With DFT-r2SCAN, we obtain for Ru substituting for Al at the coincidence interface of NiAl(110) with O-terminated α-quartz SiO2(0001) (one solute atom per 1.74 nm², matched at 15:8 surface cells, rotated by 30°, SiO2 strained by 2.9% and 0.8%) (remark: not checked against measurements; an idealized interface, with no sites tried inside the SiO2; the partner has distorted) a solute segregation energy to the energetically preferred site from a substitutional site in bulk NiAl (negative if bound) of -0.28 eV. With DFT-r2SCAN, we obtain for P substituting for Al at the coincidence interface of NiAl(110) with N-terminated wurtzite AlN(000-1) (substituting on the most open Al site, one solute atom per 0.93 nm², matched at 8:11 surface cells, rotated by 12.4°, AlN strained by 3.7% and -2.7%) (remark: not checked against measurements; an idealized interface, with no sites tried inside the AlN) an E_seg vs. substitutional solute in bulk NiAl (E_seg < 0: segregation favored) of -0.11 eV. With DFT-PBEsol, we obtain for Co on the Ni site at the coincidence interface between NiAl(110) and Si-terminated 3C-SiC(111) (one solute atom per 1.16 nm², matched at 10:14 surface cells, rotated by 10.9°, SiC strained by 1.4% and -0.6%) (remark: not checked against measurements; an idealized interface, with no sites tried inside the SiC) a solute segregation energy to the energetically preferred site from a substitutional site in bulk NiAl (negative if bound) of -0.17 eV. With r²SCAN+rVV10, we obtain for W replacing Ni at the coincidence-site interface joining the (110) face of NiAl to a graphene bilayer (substituting on the most open Ni site, one solute atom per 1.04 nm², matched at 9:20 surface cells, rotated by 30°, graphene strained by 0.8% and -1.2%) (remark: not checked against measurements; an idealized interface, with no sites tried inside the graphene) an E_seg vs. substitutional solute in bulk NiAl (E_seg < 0: segregation favored) of -0.14 eV.